Simulation summary

rhombohedral Al5GaInN7 in R3m was studied in PET-OMAD-S (machine-learned potential), where its bulk modulus K equals 181 GPa.

Within PBEsol, trigonal Al3Lu9SO2 in P-3m1 is found to have a bulk modulus K of 90 GPa.

HfTi2B4 in Immm was studied in HSE06, where its bulk modulus K equals 240 GPa.

orthorhombic AlCr2VB4 in Pmmm was studied in SevenNet-l3i5 (machine-learned potential), where its bulk modulus K equals 247 GPa.

Experiment gives PbO (massicot, Pbcm) a bulk modulus of 22.7 GPa (single crystal, isothermal, single-crystal XRD compression). Within PBEsol, cubic PbO in Fm-3m is found to have a bulk modulus K of 101 GPa.

Within MACE-MPA-0 (machine-learned potential), tetragonal Ru8Pd in I4/mmm is found to have a bulk modulus K of 278 GPa.

hexagonal NiPtBa2Sb2 in P-6m2 was studied in PBEsol, where its bulk modulus K equals 61 GPa.

Li4LuSc3Te8 in C2/m was studied in PBEsol, where its bulk modulus K equals 48 GPa.